Computed values

[r2SCAN] Ca2CdAs2 in Cmc21, #36: heat of formation = -1.1 eV per atom
[PBEsol] ZrVSi in P4/nmm, #129: heat of formation = -0.8 eV per atom
[HSE06] Ba4Sr3O2(O2)5 in I4/mmm: calculated bandgap energy = 3.7 eV
[r2SCAN] La2NiOsO6 in P21/c, #14: theoretical density = 8.36 g/cm³, E_hull (compound itself excluded from the hull) = 48 meV atom⁻¹, energy of cohesion = 6.22 eV per atom
[r²SCAN+rVV10] Mg9CdZn10O20 in Pm, #6: electron effective mass = 0.32 m₀
[r2SCAN] CaCu2O2 in I41/amd, #141: calculated minimum direct band gap = 1.70 eV
[HSE06+TS (on r²SCAN+rVV10's structures)] Li2Ge(OH)6 in P-3, #147, scheme: MBD-FI, parts: layers (remark: unreliable with an alkali metal): HSE06 exfoliation energy E_exf with TS dispersion correction = 78.1 meV/Å^2
[r2SCAN] NaCd2Ta2N5 in Cmc21, #36, (100) facet: E_surf = 0.9 J/m²